HISS predicts that W substituting for Mo in Hf2MoO6 (P-1) (1 in 4) (remark: doubtful: the cell's symmetry or starting geometry may have kept it from a lower structure) has a calculated widest gap near the Fermi level of 1.363 eV and a calculated gap between filled and empty levels of 0.077 eV.

AM05 gives a neutral Pd vacancy (VPd) in a sheet of PdSeO3 (40 atoms per supercell) (remark: doubtful) a work function of 5.4 eV.

DFT (LDA) predicts that the (001) surface of Ca2GeS4 (Fddd) (11.3 Å film) has an electron affinity of 4.2 eV.

DFT-r2SCAN predicts that a neutral Zr antisite on the As site (ZrAs) (6-fold site) in ordered Zr0.5Ti0.5As (R3m) (28 atoms per supercell) has a mean outward shift of the defect site's first shell of neighbours of 0.148 Å and a largest shift of a host atom of 0.288 Å.

DFT-PBEsol gives a (100)-oriented surface of K2CuVSe4 (Fddd) (6.9-Å-thick slab) (remark: doubtful: the run may have ended in a false, metastable or unconverged electronic or spin state) a work function of 4.0 eV.

DFT-PBEsol gives the (11-20) surface of Co3Pt2NiSi3 (P3m1) (3.8 Å film) a density of states within about 0.2 eV of the Fermi level of 0.949 states/eV per atom, a spin polarisation near the Fermi level of -48.38 % and a largest spin moment on one atom of 1.463 μB.

HSE06@PBE predicts that ordered W0.5Mo0.5S0.5Se1.5 (P21/m) has a calculated band gap of 1.3 eV.

optPBE-vdW gives a neutral Si antisite on the Cu site (SiCu) in ordered Ba0.5Ca0.5CuSi (P-3m1) (relative to the pure elements, supercell of 24 atoms) (remark: doubtful: it includes the strain energy of another functional's geometry) a formation energy of -0.8 eV.

r²SCAN+SOC gives a Te-for-Sb substitution (TeSb) (next to 1 Al, 2 Ga and 1 In) in InGa4AlSb6 (P2) (1 of 24 replaced) (remark: doubtful: it includes the strain energy of another functional's geometry) a substitution energy of 0.2 eV.

PET-OMat-S (machine-learned potential) predicts that W5Mo4 (I4/mmm) has a volume of 16 Å³/atom.

optB86b-vdW predicts that the (110) surface of TaCoCuAl (F-43m) (6.3 Å film) has a work function of 4.7 eV.

DFT (LDA) gives the (001) surface of ZrTaSi (I4/mmm) (21.9 Å film) a density of states within about 0.2 eV of the Fermi level of 0.652 states/eV per atom.

DFT-HSE06 gives ordered Ti2MnRh2AuAl1.5Ga0.5 (Fmm2) a formation energy of -0.6 eV/atom.

DFT-HSE06 gives a neutral Pb antisite on the Te site (PbTe) in ordered PbS0.25Se0.5Te0.25 (P2/m) (32 atoms per supercell) (remark: doubtful: the moment doesn't fit the electron count, so bands are partly filled on this k-mesh) a calculated gap between filled and empty levels of 0.000 eV, a net spin moment of the cell of 1.5 μB and a largest spin moment on one atom of 0.388 μB.

DFT-r2SCAN predicts that a neutral Sc vacancy (VSc) in Sc2HfIn3 (P4/mmm) (24 atoms per supercell) has a density of states within about 0.4 eV of the Fermi level of 0.686 states/eV per atom.

DFT-r2SCAN predicts that Co substituting for Si in ZrNi2Si2 (I4/mmm) (1 in 10) has a lattice constant a of 3.727 Å, a lattice constant c of 9.727 Å, a mean distance from the doped site to its 5 nearest neighbours of 2.317 Å and a change in volume per atom of -0.364 %.